Simulation summary

When H2 adsorbed on Rh(111) precovered with 13.9 H per nm² (1.01 nm² cell) is calculated with rev-vdW-DF2, the minimum adsorbate–surface H–Rh distance is 1.67 Å and the r(H–H) within the adsorbate is 0.96 Å.

We ran PBEsol ΔSCF on r2SCAN+rVV10 geometries on a C atom (bonded to 3 H and In, and to Al of the surface) of intact adsorbed InMe3 on am-Al2O3 with a surface F concentration of 7.2 at./nm² (at a coverage of 0.90/nm²) (remark: its lab check passed, but had no case like this; one small patch, and a learned potential made the glass; the surface is metastable, as it has a lower form; at best metastable, as a reacted form is lower; a bond of the surface opens) and found that its C 1s binding energy (referenced to the vacuum level of the adsorbate-free surface, calibrated to one measured line) is 290.46 eV.

When the vapor-phase elimination of atomic O from RhOBr to give RhBr is calculated with r2SCAN-D4//ωB97X-D3(BJ) (remark: not checked against measurements), the BDE at 0 K is 4.28 eV.

We ran r²SCAN on a defect pair of Cr substituting for Ti and a Ti-site vacancy in C54 TiSi2 (in the lowest-energy configuration along its migration path) (remark: a rival form or path lies close; not checked against measurements) and found that its relaxation volume is -11.5 Å³.

We ran r2SCAN on HSE06 geometries on a carbon–silicon divacancy in 4H-SiC (4H polytype, charge -1, spin 1/2, on the quasi-cubic site of C and the quasi-cubic site of Si, about Cs symmetry, nucleus: Si with 4 C at 1.82 to 1.90 Å, 1.82 Å from the atom with the most spin, mean of 2 alike) and found that its ∫(ρ↑ − ρ↓) dV over the atom's Voronoi cell is 0.004 electrons.

We ran scalar-relativistic r2SCAN on a free pair of neutral magnesium and scandium atoms (lowest electronic state found, unrestricted calculation) and found that its difference between the numbers of majority- and minority-spin electrons at 0.15 Å is 3, its difference between the numbers of majority- and minority-spin electrons at 0.2 Å is 1, its difference between the numbers of majority- and minority-spin electrons at 0.25 Å is 1, its difference between the numbers of majority- and minority-spin electrons at 0.3 Å is 1, its difference between the numbers of majority- and minority-spin electrons at 0.35 Å is 1 and its difference between the numbers of majority- and minority-spin electrons at 0.4 Å is 1.

We ran HSE06-D3(BJ)//r2SCAN+rVV10 with a CCSD(T) cluster correction on the etch step (*O)2SiF2 + CH2F2(g) → (*O)SiF3 + *OCH2F (CH2F2 breaking the Si-O back bond; once the site has reacted with 1 HF) on amorphous SiO2 with 4.1 OH per nm² (at the Si that starts bonded to F at 1.57, F at 1.58, O at 1.60 and O at 1.61 Å, whose 1.61 Å bond breaks, 1.45 nm² cell) (remark: r2SCAN+rVV10 missed its lab check on barriers; one patch of a glass that a learned potential made; one site of one small amorphous model; the surface is metastable, as it has a lower form) and found that its barrier height ΔE‡ above the adsorbed pre-reaction complex is 2.64 eV, its E(TS) − E(separated reactants) is 2.19 eV and its reverse barrier height is 2.61 eV.

When N migration by the interstitial mechanism in diamond cubic Si (Fd-3m) (path: the lowest for long-range travel, charge -1) is calculated with r²SCAN, the migration energy is 0.44 eV.